DFT results

[r2SCAN+rVV10] VNb2Rh3 [P4/mmm, tetragonal], lattice fixed to that of TaNb2Rh3: density of states within about 0.2 eV of the Fermi level = 0.953 states/eV per atom
[HSE06] CsScCdF6 [P312, trigonal]: bulk modulus = 26 GPa